Computed values

Compound  Symmetry  System  Functional  Remark  Result  observed
amorphous InGaZnO4 (a-InGaZnO4)  -  O atom (bonded to 3 Zn; to 1 In and 3 Zn without the defect; 3.65 Å from the defect) at an O vacancy (charge 0; the missing O was bonded to 1 In, 1 Ga and 2 Zn; nearest metals Ga at 1.8 Å, In at 2.3 Å, Zn at 2.5 Å, Zn at 2.5 Å and Zn at 3.2 Å)  HSE06 on r²SCAN geometries  such values missed their lab check; a learned potential made the glass  ¹⁷O NMR quadrupolar coupling parameter C_Q 4.23 MHz  -
Ta(NMe2)5 adsorbed on amorphous Al2O3 with 7.2 OH per nm²  -  coverage 0.45 per nm², reacted: TaC10H31N5 (with H from the surface, on O)  HSE06-D3//r²SCAN+rVV10  not checked against measurements; one small patch, and a learned potential made the glass; the surface is metastable, as it has a lower form; other products may be lower  ΔE_ads, reactive, from the gas phase (exothermic < 0) -1.97 eV  -
diplatinum silicide (Pt2Si)  No. 139  -  DFT-r2SCAN  -  a-axis lattice constant 3.944 Å; lattice parameter c 5.959 Å  a = 3.93, c = 5.91 Å (tetragonal)
a-HfO2 with a surface OH coverage of 6.7 per nm²  -  reaction O-H* + HfCp2Cl2 → O-Hf(C5H5)Cl2* + CpH (HfCp2Cl2 = dichlorobis(cyclopentadienyl)hafnium) at a full inhibitor layer of acetylacetone (enol) (bound by Hacac + OH* → C5H7O2* + H2O; 3.3 per nm²), less one molecule per cell,, slab cell with a surface area of 1.19 nm²  HSE06-D3(BJ)//r²SCAN+rVV10  not checked against measurements; from a constrained structure, not a true saddle; one patch of a glass that a learned potential made  transition-state energy relative to the separated reactants 1.86 eV; reaction barrier from the adsorbed state 2.63 eV; inhibitor-induced shift in transition-state energy (inhibited minus uninhibited surface, each at its best site) 2.70 eV  -
gas-phase reaction MoF6 + Si(NH2)4 → Mo(NH2)F5 + SiF(NH2)3  -  second reactant: a molecular model of an amino group; surface modeled: silicon nitride  ωB97M-V//ωB97X-D3(BJ)  not checked against measurements  activation enthalpy ΔH‡ at 298 K for the singlet pathway from isolated reactants 13.5 kJ/mol  -
InMe2(OiPr) adsorbed on α-cristobalite SiO2(101) with 4.9 single silanols per nm²  -  coverage 0.61 per nm², reacted: InC5H14O (with H from the surface, on O)  r²SCAN+rVV10  this method missed its lab check; counts from the monomer, though the vapour can be largely dimers; other products may be lower  ΔE_ads, reactive, from the gas phase (exothermic < 0) -1.97 eV  -
Si27C18O45H54 model of organosilicate glass (SiCOH) with a methyl-to-silicon ratio of 2:3  -  one Xe atom  r²SCAN on r²SCAN+rVV10 geometries  not checked against measurements; the glass is a bond-switching model; in some cells the top is approximate, as no saddle converged, or one of the path's saddles is unconfirmed, so the barrier may be too low, or a lower path may be missing  energy barrier for permeation from the gas phase to the highest saddle point on the most favourable path through the glass, median across 5 simulation cells 0.76 eV; median E_a for diffusion (highest transition state on the easiest route through the glass vs. the most stable site, n = 5 cells) 0.67 eV  -
the gas-phase reaction Ga(CH2Ph)Cl2 → GaCl2 + CH2Ph  -  -  CCSD(T)//PBE0-D3(BJ)  not checked against measurements  BDE at 298 K 267.1 kJ/mol  -
wurtzite zinc(II) oxide  -  zirconium on the zinc site, N_defect = 1e20 cm^-3, charge state +2, free-carrier scattering omitted  HSE06 (partly with r²SCAN force constants) + T-matrix and Boltzmann transport  the same calculation in r2SCAN missed its lab check on dopants that give free carriers; the defect's scattering is probably a little low; the change in the bonds probably reaches beyond the atoms calculated; the longest shear waves are probably too slow  average rate of phonon scattering by defects at 0.5 THz from bond-stiffness changes alone 0.48 ns⁻¹; average rate of phonon scattering by defects at 1 THz from bond-stiffness changes alone 5.6 ns⁻¹  -
diffusion of the O vacancy along the (-111) twin boundary in monoclinic ZrO2  -  charge state q = +2  DFT-r2SCAN  not checked against measurements; no finite-size charge correction; the two grains differ in potential  E_m along [101] 0.80 eV; migration energy in the plane, orthogonal to [101] 1.07 eV; lowest activation energy for migration along the boundary minus that in the bulk 0.09 eV  -
the gas-phase insertion Zn(CH3)2 + SiCl2 → Zn(SiCl2CH3)(CH3)  -  -  ωB97X-D3(BJ)  -  Hirshfeld charge of the zinc atom in the product 0.42 e; Hirshfeld charge of the silicon atom in the product 0.19 e  -
CH on Al/Sc-terminated Al3Sc(111) in the presence of preadsorbed nitrogen (14.6 × 10¹⁴ atoms/cm²)  -  lateral cell area: 1.16 nm²  rev-vdW-DF2  the surface itself rearranges; the layer rearranges into a lower form than its reference; the layer has a lower arrangement that the search missed; may include a further rebuilding of the surface  Bader charge on the adsorbate (net) -1.96 e; work-function difference between the surface with and without the adsorbate 0.08 eV; highest adsorbate normal-mode frequency (harmonic approximation) 3067 cm-1  -